Calculated properties

Q: What does r2SCAN on r2SCAN+rVV10 geometries give for a Si atom (bonded to 2 F, and to O of the surface) of intact adsorbed SiF2 on pristine α-Al₂O₃(0001) (at a coverage of 0.73/nm²) (remark: partly dissociated, with a bond stretched by over 18%; at best metastable, as a reacted form is lower)?
A: The Bader charge of Si (ground state) is 1.72 e, the Bader charge of Si (with the core hole, counting its charge) is 2.03 e and the adsorbate's gain of Bader electrons with the core hole (which overstates the charge transfer) is 0.44.

Task: estimate the r2SCAN result for a Ga atom (with a share of the trapped electrons; neighbours O at 1.88, 1.89 and 1.93 Å; nearest metal Zn at 2.51 Å; 1.76 Å from the defect) at an O vacancy (charge 0; the missing O was bonded to 2 In and 1 Ga; nearest metals Zn at 1.5 Å, Ga at 1.8 Å, In at 2.2 Å, In at 2.4 Å and In at 3.7 Å) in amorphous In-Ga-Zn-O (In:Ga:Zn = 1:2:1) (remark: not checked against measurements; a learned potential made the glass; with the core hole its sign may differ).
Answer: initial-state Ga 1s binding-energy shift (relative to its element's mean in the defect-free film) 0.30 eV and initial-state Ga 1s binding-energy shift (relative to the same atom without the defect) 0.40 eV

Task: estimate the rev-vdW-DF2//r2SCAN+rVV10 result for the reaction Ga(NH2)2* + F* + NH3(g) → Ga(NH2)3* + HF(g) at a top Ga atom (originally bonded to 5 F) on five-coordinate site of GaF₃(011̄2) (2.01 nm^2 surface supercell) (remark: not checked against measurements; a state may be metastable).
Answer: reaction energy of the ligand's uptake 0.14 eV

Q: What does RPBE on r2SCAN geometries give for a Ca_{Co} center in CoSi₂ (Fm3̄m) (chemical-potential range limited by precipitation of the pure elements or by vacancies forming spontaneously, without other compounds as competing phases) (remark: not checked against measurements)?
A: The solution energy (Co-rich, Ca from bulk Ca) is 4.73 eV and the solution energy (Si-rich, Ca from bulk Ca) is 3.49 eV.

Task: estimate the r2SCAN molecular dynamics result for the In primary knock-on atom (PKA) in InGaAs₂ (ZB with CuAu ordering, 4 As nearest neighbours, 144-atom cell, 0 K, PKA direction ~3° off [111], 2° off the nearest-neighbour bond, straight-line miss distance 0.1 Å at the As atom 2.6 Å ahead) (remark: not checked against measurements).
Answer: energy stored in the relaxed damage (after a recoil of 10.9 eV) 5.51 eV and energy stored in the relaxed damage (after a recoil of 11.9 eV) 5.52 eV

Q: What does r2SCAN give for Mo migration along the coincidence-lattice interface of Ir(111) with Si-terminated 3C-SiC(111) (coincidence-site match of 4:3 surface cells, θ = 30°, SiC strain 1.9%, 1.9%) (remark: this method missed its lab check; an idealized interface)?
A: The segregation energy from its most stable site in bulk Ir (negative if bound) is -0.04 eV.

Task: estimate the result of a mean-field microkinetic model on r2SCAN+rVV10//rev-vdW-DF2 (worse than guessing on published processes) for thermal ALD of W on W(110) from W((CH3)3CN)2(N(CH3)2)2, then HCOOH (doses: 10 Pa for 2 s then 100 Pa for 10 s, with 5 s purges) (remark: this model missed its lab check; the model has no sink for the precursor's carbon, so any that stays limits growth; saturation is unsure, as dense layers rebuild the surface; no growth of W, with solid W17O47 favoured; that may be false, as this functional puts deposition too far uphill).
Answer: net W growth per cycle (100 °C) 0.00 atoms/nm², net W growth per cycle (200 °C) 0.00 atoms/nm², net W growth per cycle (300 °C) 0.00 atoms/nm² and net W growth per cycle (400 °C) 0.0056 atoms/nm²

Task: estimate the r2SCAN+rVV10 result for polar orthorhombic (Pca21) HfO2 with Lu on 6.25% of the cation sites and compensating vacancies on 1.56% of the O sites ((111) film at -2% biaxial strain, one quasi-random Hf30Lu2O63 cell, single domain, axis 1 the long one and 3 along the polarization as counted from fluorite) (remark: not checked against measurements).
Answer: elastic constant C11 437 GPa, elastic constant C22 417 GPa, elastic constant C33 408 GPa, elastic constant C23 144 GPa, elastic constant C13 145 GPa and elastic constant C12 185 GPa

Q: What does DD-PBE0 on HSE06 geometries give for the (V_{Ga}–Be_{Ga}) defect complex in beta-Ga₂O₃ (charge -1, spin 1/2, on the Ga site with 4 O at a mean 1.84 Å and the Ga site with 6 O at a mean 2.00 Å, about C1 symmetry, nucleus: Ga with 6 O at 1.89 to 2.20 Å, 2.2 Å from the atom with the most spin) (remark: this charge is never the stable one; the ground state is unsure)?
A: The quadrupole coupling eQVzz/h of ⁶⁹Ga is 15.0 MHz and the net spin on the atom (in its Voronoi cell) is 0.000 electrons.

Task: estimate the r2SCAN + T-matrix and Boltzmann transport result for a Cr_{B} center in zinc-blende BP (F4̄3m) (-1 charge state, 1 × 10²⁰ defects per cm³, excluding phonon scattering by free carriers) (remark: this method missed its lab check on dopants that give free carriers).
Answer: lattice thermal conductivity at 300 K (with only the defect's mass change) 215 W/(m K) and lattice thermal conductivity at 300 K (with only the defect's force-constant change) 238 W/(m K)

Task: estimate the r2SCAN on r2SCAN+rVV10 geometries result for the adsorbed product of the step O-BCl2* + H2O → O-BCl(OH)* + HCl (earlier: BCl3 binds at O-H and loses Cl as HCl) on amorphous InGaZnO4 with 6.9 OH per nm² (coverage 0.86 per nm²) (remark: one small patch, and a learned potential made the glass; the surface is metastable, as it has a lower form; the product may have lower forms).
Answer: shift of the vacuum level by the adsorbate (relative to the adsorbate-free surface) 0.64 eV

Task: estimate the HSE06 ΔSCF result for a Zn atom (bonded to 3 O at 1.86 to 1.92 Å; 1.3 Å from the defect's centre; 1.5 Å into the amorphous In3GaZn2O8 from the interface) at an O vacancy with added 2 H (charge +4; 0.3 Å into the amorphous In3GaZn2O8 from the interface) in a stack of a-HfO₂/a-In₃GaZn₂O₈ stack (remark: atoms' shifts narrowly missed their lab check; one small model of the interface; includes a wider rearrangement of the stack; the passivant doesn't stay bonded at the defect).
Answer: core-level Zn 2p binding-energy shift (relative to the mean line inside the amorphous In3GaZn2O8 without the defect) 1.65 eV

Task: estimate the HSE06 on r2SCAN geometries result for a Ga atom (bonded to 4 O at 1.81 to 1.90 Å) (the 2nd highest in coupling of 3 such) in amorphous Ga-Zn mixed oxide with a molar Ga-to-Zn ratio of 1:1 (undefected host, quenched structure no. 3) (remark: such values missed their lab check; a learned potential made the glass; the sign means little, as η is near 1).
Answer: quadrupole coupling C_Q of ⁷¹Ga 16.2 MHz

Q: What does r2SCAN-D4//rev-vdW-DF2 give for solid Ir(cod)(C5H5) (hypothetical molecular crystal, P21/c, primitive cell containing 4 f.u., structure prototype: the Co analog) (remark: the same calculation in rev-vdW-DF2 missed its lab check on differences between like compounds)?
A: The sublimation enthalpy at 298 K is 92.6 kJ/mol.

Task: estimate the r2SCAN+rVV10 + transition-state theory with a kT/h prefactor result for a regular Si-Si bond near the interface of SiO2 on relaxed Si0.25Ge0.75(001) (0.7 Å into the Si0.25Ge0.75 from interface 2, total charge 0, reaction: Si-Si + H2O → Si-OH + H-Si) (remark: one path at one site in one model; the bonds that change differ from those named; the reactants have a lower arrangement; not checked against measurements).
Answer: log10 of the zero-point-corrected forward rate per second (at 125 °C) -6.6 and log10 of the zero-point-corrected forward rate per second (at 400 °C) 1.6

Q: What does ωB97M-V/SMD//B3LYP-D4 give for the oxidation of the Si-Si bond in the SiH₃-SiH₃ cluster (a model for silicon) by the HO₂⁻ anion in aqueous medium (stepwise oxidative pathway, 1 M etchant, 4 added explicit waters) (remark: this method missed its lab check)?
A: The Gibbs energy of the reactant complex relative to the separated reactants (25 °C) is 18.8 kJ/mol, the Gibbs energy of the first transition state relative to the separated reactants (Si-O forms, 25 °C) is 29.7 kJ/mol, the Gibbs energy of the intermediate relative to the separated reactants (adduct, 25 °C) is 22.3 kJ/mol, the Gibbs energy of the second transition state relative to the separated reactants (Si-O forms, Si-Si breaks, O-O breaks and H transfer, 25 °C) is 59.4 kJ/mol and the Gibbs energy of the product complex relative to the separated reactants (25 °C) is -504.3 kJ/mol.

Task: estimate the r2SCAN with half a core hole result for an O atom (of a hydroxyl; neighbours In at 2.18 Å (which has 6 O), In at 2.20 Å (6 O), In at 2.24 Å (6 O); H at 1.022 Å; 1.02 Å from the defect) at interstitial H (charge +1; as a hydroxyl; nearest metals In at 2.4 Å, In at 2.4 Å, In at 2.8 Å, In at 2.9 Å and In at 2.9 Å) in amorphous In-Ga mixed oxide with a molar In-to-Ga ratio of 3:1 (remark: such values missed their lab check; a learned potential made the glass).
Answer: shift of the onset of the O K-edge absorption (relative to the same atom without the defect) 1.34 eV and shift of the centroid of the O K-edge absorption (relative to the same atom without the defect) 1.92 eV

Task: estimate the rev-vdW-DF2 on r2SCAN+rVV10 geometries result for one Sc atom on free-standing monolayer h-BN with a Stone-Wales defect (remark: the same calculation in r2SCAN+rVV10 missed its lab check).
Answer: binding energy (at its deepest site, against the free atom, positive if bound) 4.57 eV and energy relative to an adatom on the pristine sheet (at its deepest site) -4.03 eV

Q: What does r2SCAN+rVV10 give for an MFM capacitor at V = 0 (film: Pca21 Hf₀.₅Zr₀.₅O₂ (001), both electrodes: Mo (110)) (8 cation planes thick, ordered alloy, bcc Mo strained to fit the film, abrupt single-domain model, polarization counted from cubic fluorite, with Zr in place of all the outermost cations at its top interface, polarized away from the top interface, planes counted from the interface that the polarization points away from) (remark: not checked against measurements)?
A: The out-of-plane polar cation-anion offset in cation plane 2 is 0.26 Å, the out-of-plane polar cation-anion offset in cation plane 3 is 0.27 Å, the out-of-plane polar cation-anion offset in cation plane 4 is 0.28 Å, the out-of-plane polar cation-anion offset in cation plane 5 is 0.28 Å, the out-of-plane polar cation-anion offset in cation plane 6 is 0.28 Å and the out-of-plane polar cation-anion offset in cation plane 7 is 0.27 Å.

Task: estimate the r2SCAN+rVV10 result for a gain peak (mostly the antisymmetric N-C stretch of CH3 bonded to N) in the infrared difference spectrum (after less before, reacting groups only, field normal to the surface, 20 cm-1 line width) of the step O-H* + Hf(NMe2)4 → O-Hf(NMe2)3* + HNMe2 on hydroxylated MgO(111), with 13.1 bridging OH per nm² (0.9 nm² cell) (remark: such values missed their lab check in r2SCAN+rVV10; the product may have lower forms).
Answer: harmonic wavenumber 1153 cm-1

Q: What does ωB97X-D3(BJ) give for the gas-phase oxidative addition Ru(CH3)Cp(CO) + Cl2 → Ru(CH3)CpCl2(CO)?
A: The reaction entropy at 298 K and 1 bar is -172.8 J/(mol K) and the zero-point contribution to the reaction enthalpy is 14.6 kJ/mol.

Task: estimate the ωB97X-D3(BJ) result for the gas-phase Rh(CH₂CHCH₂)(CO)₂ + SiH₄ → RhH(CH₂CHCH₂)(SiH₃)(CO)₂ oxidative addition transition state (on the singlet potential energy surface).
Answer: Si-H distance (breaking bond) 1.64 Å, Si-H Mayer bond order (breaking bond) 0.59, Rh-Si distance (forming bond) 2.52 Å, Rh-Si Mayer bond order (forming bond) 0.49, Rh-H distance (forming bond) 1.73 Å and Rh-H Mayer bond order (forming bond) 0.38

Q: What does r2SCAN+rVV10//rev-vdW-DF2 give for SiH₂Cl adsorbed on the Si-terminated (112) surface of tetragonal WSi₂ precovered with Si at 14.5 nm⁻² (cell cross-section 1.24 nm^2) (remark: the same calculation in rev-vdW-DF2 missed its lab check on clean surfaces; the surface itself rearranges; the search may have missed a lower arrangement of the layer)?
A: The formation energy (against SiH4(g), HCl(g) and H2(g)) is -1.94 eV and the change in adsorption energy from the clean surface (positive if weaker) is -0.14 eV.

Task: estimate the LAK with a full core hole on r2SCAN geometries result for an O atom (neighbours Ga at 1.81 Å (which has 4 O), Zn at 1.94 Å (4 O), In at 2.01 Å (5 O)) in amorphous In-Ga-Zn-O (In:Ga:Zn = 1:4:1) (undefected host, quenched structure no. 3, broadening width 1 eV, energies corrected to reproduce the experimental peak in ZnO) (remark: not checked against measurements; a learned potential made the glass).
Answer: peak cross-section of the O K-edge absorption (1st of 2 peaks) 0.86 Mb and peak cross-section of the O K-edge absorption (2nd of 2 peaks) 0.78 Mb